* PdNiAuIn (Pmmm), -1% biaxial strain in the (001) plane: GGA-PBEsol (remark: doubtful) Fermi velocity averaged over the Fermi surface 4.121 10⁵ m/s
* In2CuAg (Pm, no. 6): r²SCAN (remark: doubtful) Fermi velocity averaged over the Fermi surface 10.25 10⁵ m/s
* BaCu3 (R-3m): r²SCAN (remark: doubtful) Fermi velocity averaged over the Fermi surface 4.742 10⁵ m/s
* TaPd2 (Immm): GGA-PBEsol Fermi velocity averaged over the Fermi surface 5.297 10⁵ m/s
* W2RuCu (Cmmm): HSE06 (remark: doubtful) Fermi velocity averaged over the Fermi surface 6.280 10⁵ m/s
* HfPt2Zn (P4/mmm, no. 123): HSE06 (remark: doubtful) Fermi velocity averaged over the Fermi surface 7.368 10⁵ m/s
* L12 CrPt3: MS2 (remark: doubtful) Fermi velocity averaged over the Fermi surface 3.104 10⁵ m/s
* NbRuMo2 (F-43m, no. 216): LAK (remark: doubtful) Fermi velocity averaged over the Fermi surface 3.380 10⁵ m/s
* SrCaZnGa (F-43m), on the lattice of SrCaMgGa: LDA (remark: doubtful) Fermi velocity averaged over the Fermi surface 5.671 10⁵ m/s
* InGa2Zn (P4/mmm, no. 123), lattice parameters set to InGa2Sn values: WC (remark: doubtful) Fermi velocity averaged over the Fermi surface 10.41 10⁵ m/s
* Sc2ZrMg (Pmmm): LDA Fermi velocity averaged over the Fermi surface 2.243 10⁵ m/s
* NiAs-type scandium monotelluride (P6_3/mmc, no. 194), (11-20) in-plane biaxial strain of -1%: GGA-PBEsol (remark: doubtful) Fermi velocity averaged over the Fermi surface 3.119 10⁵ m/s
* Hf2MnIr (Fm-3m): GGA-PBEsol (remark: doubtful) Fermi velocity averaged over the Fermi surface 3.444 10⁵ m/s
* Sc2GaAl (Fm-3m, no. 225): WC (remark: doubtful) Fermi velocity averaged over the Fermi surface 3.533 10⁵ m/s
* SnBi3 (Pmm2, no. 25): HSE06 (remark: doubtful) Fermi velocity averaged over the Fermi surface 8.537 10⁵ m/s
* ZnPtPd2 (P4/mmm): SCAN (remark: doubtful) Fermi velocity averaged over the Fermi surface 3.745 10⁵ m/s
* Hf2TiRh (P4/mmm, no. 123): r2SCAN-L (remark: doubtful) Fermi velocity averaged over the Fermi surface 2.599 10⁵ m/s
* CaMgCu (I4mm, no. 107): GGA-PBEsol Fermi velocity averaged over the Fermi surface 5.176 10⁵ m/s, arithmetic mean of the Voigt and Reuss shear moduli 23.73 GPa, modulus of elasticity (Hill average) 59.69 GPa, single-crystal elastic constant C11 69.57 GPa, single-crystal elastic constant C12 27.95 GPa, single-crystal elastic constant C13 29.80 GPa
* AgAu (P4/nmm, no. 129): HSE06 (remark: doubtful) Fermi velocity averaged over the Fermi surface 12.85 10⁵ m/s
* YGaSi2 (P4/mmm, no. 123): LDA (remark: doubtful) Fermi velocity averaged over the Fermi surface 7.279 10⁵ m/s
* HfTaInAl (P4mm, no. 99): LDA (remark: doubtful) Fermi velocity averaged over the Fermi surface 4.124 10⁵ m/s
* NbTa2Mo (F-43m, no. 216), lattice parameters set to NbW2Mo values: LDA (remark: doubtful) Fermi velocity averaged over the Fermi surface 6.505 10⁵ m/s
* AuCu (Pm-3m, no. 221): HSE06 (remark: doubtful) Fermi velocity averaged over the Fermi surface 15.56 10⁵ m/s
* InGe (Fd-3m, no. 227): LDA (remark: doubtful) Fermi velocity averaged over the Fermi surface 10.59 10⁵ m/s
* Ti2InSi (P4/mmm): rVV10 (remark: doubtful) Fermi velocity averaged over the Fermi surface 3.273 10⁵ m/s
* LaAlSn (P-6m2, no. 187): r²SCAN (remark: doubtful) Fermi velocity averaged over the Fermi surface 3.536 10⁵ m/s
* ZnAgAl2 (P4/mmm, no. 123): HSEsol (remark: doubtful) Fermi velocity averaged over the Fermi surface 11.66 10⁵ m/s
* RuPdGa2 (P4/mmm, no. 123): HSE06 (remark: doubtful) Fermi velocity averaged over the Fermi surface 7.625 10⁵ m/s
* Hf2PdAg (P4/mmm, no. 123), lattice parameters set to Lu2PdAg values: LDA (VWN) (remark: doubtful) Fermi velocity averaged over the Fermi surface 3.190 10⁵ m/s
* IrPt2Pd (P4/mmm, no. 123), lattice parameters set to CoPt2Pd values: HSE06 Fermi velocity averaged over the Fermi surface 3.962 10⁵ m/s
* BaCaIrGa (R3m, no. 160): TM (remark: doubtful) Fermi velocity averaged over the Fermi surface 2.116 10⁵ m/s
* LaTi3 (P-6m2, no. 187): GGA-PBEsol (remark: doubtful) Fermi velocity averaged over the Fermi surface 2.256 10⁵ m/s